Simulation summary

Calculations on a film, in (010) orientation, of Mg2CuNiGe2 (thickness ≈ 12 Å, indexed as {001} in the underlying tetragonal cell, In substituted for the outermost Mg) with DFT-r2SCAN (remark: doubtful) yield a DOS near E_F (about ±0.2 eV) of 0.538 states/eV per atom.

Calculations on the Sc2HfZn6(10-10) surface (P6/mmm, hexagonal) (thickness t = 19.3 Å) with DFT-HSE06 yield a DOS near E_F (about ±0.2 eV) of 0.584 states/eV per atom.

With DFT-r2SCAN, we obtain for the CaRuNiGa2(100) surface (I-4m2, tetragonal) (thickness t = 6.2 Å) a DOS near E_F (about ±0.2 eV) of 0.523 states/eV per atom.

With DFT-r2SCAN, we obtain for the Ta4AuC2As(11-20) surface (P-6m2, hexagonal) (thickness t = 6.5 Å) a DOS near E_F (about ±0.2 eV) of 0.533 states/eV per atom.

Calculations on the (110) surface of TaMo (Pmmm) (11.7 Å film) with DFT-HSE06 yield a DOS near E_F (about ±0.2 eV) of 0.530 states/eV per atom.

Calculations on BaMn2C2 (I4/mmm) with DFT-PBEsol yield a DOS near E_F (about ±0.2 eV) of 0.698 states/eV per atom, an electron spin polarization in an energy window around E_F of -18.57 % and a largest local spin magnetic moment μ_spin of 0.860 μ_B.

With rMS-RPBEl, we obtain for the PdNi4(100) surface (C2/m, monoclinic) (thickness t = 3.6 Å) a DOS near E_F (about ±0.2 eV) of 0.750 states/eV per atom, an electron spin polarization in an energy window around E_F of -60.09 % and a largest local spin magnetic moment μ_spin of 0.983 μ_B.

With DFT-HSE06, we obtain for the MoPd3(10-10) surface (R-3m, rhombohedral) (thickness t = 7.9 Å) a DOS near E_F (about ±0.2 eV) of 0.663 states/eV per atom.

With DFT-r2SCAN, we obtain for a film, in (100) orientation, of LaNiCuSi2 (film thickness ~8 Å, plane indexed on the ordered lattice, Au replacing the outermost Cu atoms) a DOS near E_F (about ±0.2 eV) of 0.578 states/eV per atom.

With DFT-PBEsol, we obtain for the Sr2AgAl(010) surface (P2_1/m, monoclinic) (thickness t = 4.7 Å) a DOS near E_F (about ±0.2 eV) of 0.895 states/eV per atom.

Calculations on the (100) surface of Ca2Ir2In (P4/mbm) (10.3 Å film) with DFT-PBEsol yield a DOS near E_F (about ±0.2 eV) of 0.512 states/eV per atom.

Calculations on a 2D slab of HfVS2Se2 (Cm, monoclinic) (N = 2 layers) with optPBE-vdW yield a DOS near E_F (about ±0.2 eV) of 0.445 states/eV per atom, an electron spin polarization in an energy window around E_F of 83.71 % and a largest local spin magnetic moment μ_spin of 1.186 μ_B.

With DFT-HSE06, we obtain for the Ta3Mo(001) surface (Imma, orthorhombic) (thickness t = 9.2 Å) (remark: doubtful) a DOS near E_F (about ±0.2 eV) of 0.831 states/eV per atom.

Calculations on Ir2Si (Fm-3m) with r2SCAN+SOC yield a DOS near E_F (about ±0.2 eV) of 0.786 states/eV per atom and a Fermi-surface average of v_F of 6.321 10⁵ m/s.

Calculations on Ag2H2F5 (Immm, orthorhombic) with OFR2 yield a DOS near E_F (about ±0.2 eV) of 0.550 states/eV per atom.

With v2-sregTM, we obtain for the (110) surface of Ag4Si (P-421c) (7.7 Å film) (remark: doubtful) a DOS near E_F (about ±0.2 eV) of 0.242 states/eV per atom.

Calculations on the (110) surface of YNiCu (Pmma) (9.4 Å film) with DFT-r2SCAN (remark: doubtful) yield a DOS near E_F (about ±0.2 eV) of 0.599 states/eV per atom.

Calculations on the (110) surface of TaWN2 (Cmc21) (12.2 Å film) with r2SCAN+D3(BJ) yield a DOS near E_F (about ±0.2 eV) of 0.372 states/eV per atom.

Calculations on a film, in (110) orientation, of MgYAuAg (thickness ≈ 7 Å, In substituted for the outermost Ag) with HSEsol yield a DOS near E_F (about ±0.2 eV) of 0.474 states/eV per atom.

Calculations on a film, in (110) orientation, of ScAg8Zn2 (≈8-Å-thick layer, indices in the ordered crystal's lattice basis) with DFT-HSE06 yield a DOS near E_F (about ±0.2 eV) of 0.360 states/eV per atom.

Calculations on YNi2Ga (R-3m, rhombohedral) with r2SCAN-L yield a DOS near E_F (about ±0.2 eV) of 0.610 states/eV per atom and a Fermi-surface average of v_F of 4.888 10⁵ m/s.

Calculations on SnGe3 (Cmcm, orthorhombic) with DFT-r2SCAN yield a DOS near E_F (about ±0.2 eV) of 0.023 states/eV per atom.

Calculations on the (100) surface of Ca2Pt2In (C2/c) (9.7 Å film) with r2SCAN+SOC yield a DOS near E_F (about ±0.2 eV) of 0.491 states/eV per atom.

Calculations on the Ta6Cr5Mn(001) surface (Immm, orthorhombic) (thickness t = 13.0 Å) with rMS-RPBEl yield a DOS near E_F (about ±0.2 eV) of 1.071 states/eV per atom.

With DFT-r2SCAN, we obtain for the Cu3Au-type NbIr3(311) surface (thickness t = 4.7 Å) a DOS near E_F (about ±0.2 eV) of 0.816 states/eV per atom.

With vdW-DF-C09, we obtain for a 2D slab of Mo2ReS5Te (Cm, monoclinic) (N = 2 layers) a DOS near E_F (about ±0.2 eV) of 0.419 states/eV per atom.

Calculations on the Sc3CoAl3Sn2(10-10) surface (P-62m, hexagonal) (thickness t = 18.0 Å) with DFT-HSE06 yield a DOS near E_F (about ±0.2 eV) of 0.270 states/eV per atom.

With HISS, we obtain for the Ba4Rh2AuZn(11-20) surface (P-6m2, hexagonal) (thickness t = 11.3 Å) a DOS near E_F (about ±0.2 eV) of 0.517 states/eV per atom.

With DFT-r2SCAN, we obtain for the (111) surface of MgGa3 (Pm-3m) (9.5 Å film) (remark: doubtful: the k-mesh, or the interpolation on it, may be too coarse) a DOS near E_F (about ±0.2 eV) of 0.369 states/eV per atom.

With DFT-HSE06, we obtain for the Fe5Pt2PdNi2(110) surface (Pmmm, orthorhombic) (thickness t = 4.3 Å) (remark: doubtful: the cells may be in different spin or electronic states, so their differences needn't come from the stated change) a DOS near E_F (about ±0.2 eV) of 0.321 states/eV per atom, an electron spin polarization in an energy window around E_F of -23.92 % and a largest local spin magnetic moment μ_spin of 3.470 μ_B.

Calculations on a sheet of 1T-NbTe2 (P-3m1) (1 layer) with MVS yield a DOS near E_F (about ±0.2 eV) of 0.735 states/eV per atom.

With DFT-r2SCAN, we obtain for a film, in (100) orientation, of V4N3 (thickness ≈ 8 Å, Fe substituted for the outermost V) (remark: doubtful) a DOS near E_F (about ±0.2 eV) of 0.532 states/eV per atom, an electron spin polarization in an energy window around E_F of -51.52 % and a largest local spin magnetic moment μ_spin of 3.246 μ_B.